Calculated properties

- dimerized Si$_{0.5}$Ge$_{0.5}$(100)-(2×1) with all dimer atoms singly capped by fluorine, etch step (*Ge)(*Si)(*SiF)GeF + F2(g) → (*Ge)(*Si)GeF2 + *SiF2 (F2 breaking the Ge-Si dimer bond), at the Ge that starts bonded to F at 1.75, Si at 2.40, Si at 2.47 and Ge at 2.44 Å, whose 2.47 Å bond breaks, 1.22 nm² cell: r²SCAN+rVV10 (remark: its k-points omit Γ, so the gap may be too wide; one random arrangement of the alloy) slab HOMO energy vs. vacuum before the reaction step -7.05 eV, position of the slab's lowest empty level prior to reaction, with the vacuum level set to zero -5.64 eV, vacuum-referenced energy of the slab's highest occupied state after reaction and desorption of any volatile product -7.05 eV, position of the slab's lowest empty electronic level after the step and loss of any gaseous product (vacuum level set to zero) -5.56 eV
- fully CH$_{3}$-capped Si(111) (1:1 ratio of CH$_{3}$ to top-layer Si), etch step (*Si)3Si(CH3) + HCl(g) → (*Si)3SiCl + CH4(g) (HCl replacing CH3), 1.15 nm² cell: r²SCAN+rVV10 (remark: its k-points omit Γ, so the gap may be too wide) slab HOMO energy vs. vacuum before the reaction step -4.10 eV, position of the slab's lowest empty level prior to reaction, with the vacuum level set to zero -2.71 eV, vacuum-referenced energy of the slab's highest occupied state after reaction and desorption of any volatile product -4.36 eV
- α-cristobalite SiO$_{2}$(101) with a surface NH$_{2}$ density of 4.9 nm⁻², etch step (*O)2SiF2 + HF(g) + H2O(g) → (*O)SiF3 + *OH + H2O(g) (HF breaking the Si-O back bond, with H2O as the proton's relay; once the site has reacted with 1 HF), 1.63 nm² cell: r²SCAN+rVV10 (remark: the surface is metastable, as it has a lower form) slab HOMO energy vs. vacuum before the reaction step -6.10 eV, position of the slab's lowest empty level prior to reaction, with the vacuum level set to zero -0.73 eV, vacuum-referenced energy of the slab's highest occupied state after reaction and desorption of any volatile product -6.03 eV, position of the slab's lowest empty electronic level after the step and loss of any gaseous product (vacuum level set to zero) -0.81 eV
- (2×1) Ge(100) with one hydrogen atom chemisorbed on each atom of the surface dimers, etch step (*Ge)2(*GeH)GeBr + HBr(g) → (*Ge)2GeBr2 + *GeH2 (HBr breaking the Ge-Ge dimer bond), 1.28 nm² cell: r²SCAN+rVV10 (remark: its k-points omit Γ, so the gap may be too wide) slab HOMO energy vs. vacuum before the reaction step -5.21 eV, position of the slab's lowest empty level prior to reaction, with the vacuum level set to zero -3.82 eV